Simulation summary

formula	case	functional	remark	result
Cl_O in amorphous In-Ga-Zn-O (In:Ga:Zn = 4:1:1)	site: O, original coordination: 4 In (2.12, 2.15, 2.17, 2.20 Å)	DD-PBE0	a learned potential made the glass; not checked against measurements; one site in one model; includes a lasting rearrangement of the glass	reaction energy of filling the O vacancy (negative if favourable) (from ½Cl2, charge 0 when empty and +1 when filled, Fermi level at the conduction band minimum) -1.81 eV; reaction energy of filling the O vacancy (negative if favourable) (from ½Cl2, charge +2 when empty and +1 when filled, Fermi level at the conduction band minimum) -1.13 eV
Cl on O's site in amorphous Ga-Zn oxide (Ga:Zn = 1:2)	at an O site originally bonded to Ga at 1.86 Å, Ga at 1.88 Å, Zn at 1.96 Å	HSE06 (relaxed in HSE06)	a learned potential made the glass; not checked against measurements; one site in one model; includes a lasting rearrangement of the glass	reaction energy of filling the O vacancy (negative if favourable) (from ½Cl2, charge 0 when empty and +1 when filled, Fermi level at the conduction band minimum) -1.70 eV; reaction energy of filling the O vacancy (negative if favourable) (from ½Cl2, charge +2 when empty and +1 when filled, Fermi level at the conduction band minimum) -2.79 eV
substitutional fluorine impurity (F_O) in an amorphous oxide of Ga and Zn in the atomic ratio 2:1	on a threefold-coordinated O site with Ga (1.83, 1.84 Å) and Zn (2.02 Å) neighbors in the pristine host	HISS	a learned potential made the glass; not checked against measurements; one site in one model	reaction energy of filling the O vacancy (negative if favourable) (from ½F2, charge 0 when empty and +1 when filled, Fermi level at the conduction band minimum) -3.95 eV; reaction energy of filling the O vacancy (negative if favourable) (from ½F2, charge +2 when empty and +1 when filled, Fermi level at the conduction band minimum) -6.12 eV
Cl on O's site in amorphous InGaZnO4 (cooled at 270 K/ps)	at an O site originally bonded to Zn at 1.87 Å, Zn at 1.98 Å, In at 2.08 Å, In at 2.22 Å	HSE	a learned potential made the glass; not checked against measurements; one site in one model; includes a lasting rearrangement of the glass	reaction energy of filling the O vacancy (negative if favourable) (from ½Cl2, charge 0 when empty and +1 when filled, Fermi level at the conduction band minimum) -2.80 eV; reaction energy of filling the O vacancy (negative if favourable) (from ½Cl2, charge +2 when empty and +1 when filled, Fermi level at the conduction band minimum) -3.51 eV